Calculated properties

| Compound | System | Theory | Remark | Intrinsic Ec from the steepest slope of the path (forward) [MV/cm] | Ideal coercive field from the steepest point of the switching energy profile, backward [MV/cm] |
|---|---|---|---|---|---|
| polar orthorhombic (Pca21) HfO2 with Sn on 6.25% of the cation sites | (001) epitaxial film, biaxial strain of +2%, alloy modelled by one Hf30Sn2O64 SQS, spatially uniform switching where the spacer layers turn polar and the polar layers turn into spacers | r2SCAN meta-GGA | the same calculation in r2SCAN+rVV10 missed its lab check; real films switch at far lower fields | 34.2 | 27.3 |
| polar orthorhombic (Pca21) ZrO2 with Mg on 6.25% of the cation sites and W on 6.25% of the cation sites | stress-free, one quasi-random Zr28Mg2W2O64 cell, uniform polarization reversal through the tetragonal structure | DFT-LDA | the same calculation in r2SCAN+rVV10 missed its lab check; real films switch at far lower fields | 9.0 | 9.6 |
| wurtzite AlN with Ca on 8.33% of the cation sites and Zr on 8.33% of the cation sites | (0001) film at +1% biaxial strain, one quasi-random Al40Ca4Zr4N48 cell, uniform polarization reversal through the layered hexagonal structure | r2SCAN meta-GGA | the same calculation in r2SCAN+rVV10 missed its lab check; real films switch at far lower fields | 27.7 | 26.5 |
| wurtzite AlN with 4.17% Ga and 4.17% Lu on the cation sublattice | 0 GPa, one Al44Ga2Lu2N48 quasirandom supercell, spatially uniform +P to −P switching through P6_3/mmc | r2SCAN meta-GGA | the same calculation in r2SCAN+rVV10 missed its lab check; real films switch at far lower fields | 31.7 | 32.0 |
| polar orthorhombic (space group No. 29) Hf0.5Zr0.5O2 co-substituted with La (6.25% of cation sites) and Ce (3.12% of cation sites) plus compensating O-site vacancies (1.56% of O sites) | unstressed, one Zr15Hf14La2CeO63 SQS, uniform polarization inversion, SA-type oxygen displacement across the cation planes, Pbcm structure on the path | r2SCAN+rVV10 | this method missed its lab check; real films switch at far lower fields | 15.4 | 15.5 |
| polar orthorhombic Hf0.5Zr0.5O2 (space group 29) with cation-site Ba at 3.12% and compensating O vacancies on 1.56% of the O sublattice | (111) film, +1% biaxial strain, Zr16Hf15BaO63 SQS cell, homogeneous polarization switching via Pbcm with O crossing the cation planes | DFT-LDA | the same calculation in r2SCAN+rVV10 missed its lab check; real films switch at far lower fields | 18.3 | 17.0 |
| polar orthorhombic HfO2 (space group 29) with cation-site Ca at 6.25% and compensating O vacancies on 3.12% of the O sublattice | (111)-oriented film at -2% epitaxial strain, biaxial, one Hf30Ca2O62 special quasirandom structure, uniform switching through the t-phase | r2SCAN+rVV10 | this method missed its lab check; the tetragonal structure is distorted; real films switch at far lower fields | 10.7 | 13.4 |
| wurtzite ZnO with 4.17% Na and 4.17% In on the cation sublattice | 0 GPa, one Zn44Na2In2O48 quasirandom supercell, spatially uniform +P to −P switching through P6_3/mmc | DFT-LDA | the same calculation in r2SCAN+rVV10 missed its lab check; real films switch at far lower fields | 16.3 | 15.8 |